First-principles data

(100) surface of β-ZrF4 with one ZrF4 unit added, ligand transfer F* + SiHCl(CH3)2 → Cl* + SiHF(CH3)2, which hands Cl to the added Zr atom (originally bonded to 6 F), cell area 1.54 nm²
functional: ωB97M-V//r2SCAN+rVV10
remark: not checked against measurements
binding energy of the reactant on the surface before reaction (negative if bound): -0.68 eV
reaction energy from the separated reactants to the separated products: -0.09 eV
reaction energy to the adsorbed products, referenced to the separated reactants, excluding desorption: -0.92 eV
desorption energy of the gaseous reaction product: 0.83 eV

F_O in amorphous In-Ga-Zn-O (In:Ga:Zn = 4:1:1), fourfold O site in the pristine host, with Zn at 2.02 Å and In at 2.16, 2.16 and 2.39 Å
functional: HISS
remark: a learned potential made the glass; not checked against measurements; one site in one model
reaction energy ΔE for V_O (charge 0) + ½F2 → filled site (charge +1) with EF at the conduction band minimum (negative if favourable): -4.93 eV
reaction energy ΔE for V_O (charge +2) + ½F2 → filled site (charge +1) with EF at the conduction band minimum (negative if favourable): -4.97 eV

Mo(110) surface with a 1/2 ML (2×1) oxygen overlayer in threefold sites, Cl atom (bonded to Ta; Cl-Ta 2.26 Å; one of 2 alike) of intact adsorbed TaCl5, 0.89 nm⁻² coverage
functional: RPBE ΔSCF on r2SCAN+rVV10 geometries
remark: not checked against measurements; at best metastable, as a reacted form is lower
shift in chlorine 2p3/2 binding energy, referred to the vacuum level by adding the adsorbate-free surface's work function, from that of Ta-bonded Cl lying 2.32 Å from its heavy neighbor in TaCl5 vapor: -1.62 eV

bare Cu(111), reaction Hf(OiPr)4 → Hf(OiPr)3* + OiPr* (Hf(OiPr)4 = tetraisopropoxohafnium) at a full inhibitor layer of acetylacetone (enol) (bound by Hacac → C5H7O2* + ½ H2; 2.7 per nm²), less one molecule per cell,, 1.48 nm² cell
functional: r2SCAN+rVV10
remark: not checked against measurements; from a constrained structure, not a true saddle; the inhibitors move aside, over an unknown barrier
transition-state energy referenced to the reactants at infinite separation: -0.31 eV
surface reaction barrier starting from the adsorbed state: 0.77 eV
inhibitor-induced shift in transition-state energy (inhibited minus uninhibited surface, each at its best site): 1.13 eV

reaction Rh(acac)(cod)* → Rh(CH3C(O)CHC(CH2)O)(cod)* + H* on Rh(111), acac: acetylacetonate, cod: 1,5-cyclooctadiene
functional: harmonic transition-state theory on r2SCAN+rVV10//rev-vdW-DF2
remark: the same calculation in rev-vdW-DF2 missed its lab check on barriers; the slab's lower magnetic state isn't used
200 °C forward rate constant, log10(k/s⁻¹): 10.1
300 °C forward rate constant, log10(k/s⁻¹): 10.6
400 °C forward rate constant, log10(k/s⁻¹): 11.0
log10 of the reverse rate coefficient in s⁻¹ per surface site at 300 °C, for unit coverages of the reacting species: 6.1
log10 γ at 300 °C, γ = reaction probability per gas-surface collision: 0.0

Mo–O bond-breaking reaction of the MoO3 model cluster MoO2(OH)-OMoO2OH with AcOH in water, 3 addl. explicit H2O, 1 M etchant, alt. path (not lowest found), ligand association at the metal first
functional: PBE0-D3(BJ)/SMD//B3LYP-D4
remark: this method missed its lab check; the metal has fewer neighbors than in many solids, so may react far more easily than its film; the metal may hold too few waters; ωB97M-V's barriers on metals are below measured ones; forms with a further bridge, which can be much lower, were left out
Gibbs free energy barrier at 25 °C (largest rise from the reactants or any preceding minimum): 49.7 kJ/mol

gas-phase dissociative ionization e⁻ + InMe(NiPr2) → InMe⁺ + NiPr2 + 2 e⁻
functional: r2SCAN-D4//ωB97X-D3(BJ)
remark: not checked against measurements
Eth (thermochemical, 0 K): 8.29 eV

8-cation-layer CeO2(110) slab (fluorite, Fm-3m) in vacuum, HF adsorbed on both faces, 4 per 42 Å² on each
functional: LDA on r2SCAN+rVV10 geometries
remark: not checked against measurements; sensitive to the arrangement of H
absolute vacuum-level difference between the two surfaces: 0.01 eV

gaseous SnF2Br2, name: dibromodifluorotin
functional: B2GP-PLYP-D3(BJ)//ωB97X-D3(BJ)
remark: not checked against measurements
vertical ionization energy: 11.54 eV
adiabatic ionization energy: 11.10 eV
electron affinity (vertical): 1.49 eV
electron affinity (adiabatic): 2.65 eV
anion VDE: 3.73 eV

zinc-blende ZnS [F-43m], vacancy of Zn next to interstitial H, in its lowest form at each charge
functional: r²SCAN
remark: not checked against measurements
Ω_rel for q = -1 with EF at the valence-band maximum: -5.0 Å³
relaxation volume in charge state -1 with the Fermi level at the conduction band minimum: -14.4 Å³
gradient of formation energy against tensile biaxial strain, (001) plane, charge -1, p-type limit (EF at VBM): 20 meV/%
strain derivative of the defect formation energy for uniaxial stress along [110] (tensile strain positive), charge state -1, EF at the VBM, minimum over defect orientations: 3 meV/%
max ∂E_form/∂ε for [110] uniaxial stress, tension positive, maximum taken over orientations, charge state q = -1, εF = VBM: 17 meV/%

a-Ga-Zn-O (cation ratio Ga:Zn = 2:1), Zn atom (bonded to 4 O; 3.91 Å from the defect) at an O vacancy holding one H (charge -1; as H on metal; the missing O was bonded to 2 Ga and 1 Zn; nearest metals Ga at 1.4 Å, Zn at 1.5 Å, Ga at 2.1 Å, Zn at 3.1 Å and Ga at 3.3 Å)
functional: HSE06 on r2SCAN geometries
remark: such values missed their lab check; a learned potential made the glass; metals trap two of the electrons, and in HSE06 such forms are almost never as stable as charge +1
C_Q (e²qQ/h) of ⁶⁷Zn: -17.9 MHz

amorphous In-Ga-Zn oxide (In:Ga:Zn = 2:1:2), O atom (bonded to 1 In and 3 Zn; 2.98 Å from the defect) at an O vacancy (charge 0; the missing O was bonded to 1 In, 1 Ga and 2 Zn; nearest metals Zn at 1.5 Å, Ga at 1.7 Å, In at 1.9 Å, Zn at 2.6 Å and Zn at 3.6 Å)
functional: HSE06 on r2SCAN geometries
remark: such values missed their lab check; a learned potential made the glass
¹⁷O quadrupole coupling C_Q (eQV_zz/h): 1.55 MHz